First-principles data

crystal; system; functional; remark; ¹⁷O NMR quadrupolar coupling parameter C_Q [MHz]
amorphous Ga-Zn oxide (Ga:Zn = 1:5); O atom (bonded to 1 Ga and 3 Zn at 1.87 to 2.14 Å), defect-free, quenched sample 5; LAK on r2SCAN geometries; "such values missed their lab check; a learned potential made the glass"; 2.23
amorphous Ga-Zn oxide (Ga:Zn = 2:1); O atom (bonded to 2 Ga and 1 Zn at 1.85 to 1.96 Å), defect-free, quenched sample 4; r2SCAN with semicore states; "such values missed their lab check; a learned potential made the glass"; 5.20